stannite copper cadmium tin selenide, substitutional tungsten on the copper site, 1 out of 8 | DFT-HSE06 (remark: doubtful: it includes the strain energy of another functional's geometry) | substitutional energy 4.2 eV
RuN2 (ruthenium dinitride) in Pnnm, substitutional molybdenum on the ruthenium site, 1 out of 8 | r2SCAN+SOC | substitutional energy -0.6 eV
CN in Pnnm, B substituting for C, 1 in 16 | DFT-HSE06 (remark: doubtful: it includes the strain energy of another functional's geometry) | substitutional energy -1.4 eV
Mg3Y2Si3N8 in Pm, substitutional aluminum on the silicon site (site 2 of 2), 1 out of 6 | DFT-r2SCAN | substitutional energy 1.2 eV
SrCo2Al9 in P6/mmm, substitutional platinum on the cobalt site, 1 out of 4 | DFT-HSE06 | substitutional energy -1.4 eV
HgZn3Se2Te2 in P3m1, In substituting for Zn (next to 4 Se), 1 in 12 | r2SCAN+rVV10 | substitutional energy 1.0 eV
TiMo2S6 in Cm, substitutional bismuth on the molybdenum site (site 2 of 2), 1 out of 6 | DFT-r2SCAN (remark: doubtful: it includes the strain energy of another functional's geometry) | substitutional energy 4.5 eV
CsCl-type IrAl, substitutional palladium on the iridium site, 1 out of 16 | optB88-vdW | substitutional energy 0.5 eV
Hf2ZrSe2Te4 in P3m1, substitutional phosphorus on the selenium site (next to 3 Zr), 1 out of 8 | PET-OMat-S (machine-learned potential) (remark: doubtful: it includes the strain energy of another functional's geometry) | substitutional energy 1.3 eV
Ga3AlNAs3 in Pmm2, substitutional titanium on the gallium site (site 3 of 3), 1 out of 12 | SOGGA11 (remark: doubtful: it includes the strain energy of another functional's geometry) | substitutional energy -1.9 eV
Ti2WMoSe8 in Imm2, substitutional arsenic on the selenium site (site 3 of 4), 1 out of 16 | rVV10 | substitutional energy 1.7 eV
chalcopyrite CuInSe2 in I-42d, Sb substituting for In, 1 in 8 | BEEF-vdW (remark: doubtful: it includes the strain energy of another functional's geometry) | substitutional energy 1.5 eV